Calculated properties

Calculations on BaZnPF (P4/nmm) with HSE06+SOC yield a undoped conductivity over relaxation time (600 K) of 7.9e-05 ×10¹⁸ per Ω m s and a undoped conductivity over relaxation time (900 K) of 0.0066 ×10¹⁸ per Ω m s. With r2SCAN+SOC, we obtain for SnSe5 (C2/m) (remark: The undoped crystal's own electrons and holes change the coefficient by 10 μV/K or more up to 10¹⁸ per cm³ at 600 K and up to 10¹⁹ at 900 K, and the second set's often at heavier doping and lower temperature too. Those values, of which some even have their sign reversed, hang on the gap, and on giving electrons and holes the same relaxation time. r2SCAN usually makes a gap too narrow. HSE06 gives these bands a gap of 0.76 eV) a undoped Seebeck coefficient (300 K) of -246 μV/K, a undoped Seebeck coefficient (600 K) of -163 μV/K and a undoped Seebeck coefficient (900 K) of -154 μV/K. Calculations on electrons in the conduction band of HgCdSe2 (Pmn21) with r2SCAN+SOC (remark: The undoped crystal's own electrons and holes change the coefficient by 10 μV/K or more up to 10¹⁸ per cm³ at 600 K and up to 10¹⁹ at 900 K, and the second set's often at heavier doping and lower temperature too. Those values hang on the gap, and on giving electrons and holes the same relaxation time. r2SCAN usually makes a gap too narrow. HSE06 gives these bands a gap of 0.56 eV) yield a Seebeck coefficient at 900 K (doping 1e+18 per cm³) of -109 μV/K and a Seebeck coefficient at 900 K (doping 1e+19 per cm³) of -108 μV/K. With DFT-r2SCAN, we obtain for Sr2Bi2O5 (P21/m) (at 300 K) a lattice thermal conductivity of 3.2 W/(m K), an isotopically pure lattice thermal conductivity of 3.2 W/(m K), a lattice thermal conductivity in 100 nm grains of 2.1 W/(m K), a lattice thermal diffusivity of 1.7 mm²/s, an isochoric heat capacity of 1.87 MJ/(m³ K) and a heat capacity weighted anharmonic linewidth percent of frequency of 3.0. With DFT-r2SCAN, we obtain for the Te 3d core level of tetragonal TlInTe2 (I4/mcm) (reference: NiTe2, in space group 164) a binding energy from the valence band top of 572.14 eV, a binding energy shift of -0.48 eV, an initial state part of the shift of -1.18 eV and a screening part of the shift of 0.70 eV. Calculations on monoclinic LiErO2 (at T = 600 K) with DFT-r2SCAN yield a lattice thermal conductivity (a) of 2.9 W/(m K), a lattice thermal conductivity (b) of 3.0 W/(m K) and a lattice thermal conductivity (c) of 2.7 W/(m K). With DFT-r2SCAN, we obtain for W2Ga5 (P4/mbm) a mean on site force constant (W) of 224 N/m and a mean on site force constant (Ga) of 115 N/m. Calculations on K2Zn(H2P2O7)2·2H2O (P-1) with DFT-r2SCAN yield a calculated least direct gap of 5.88 eV.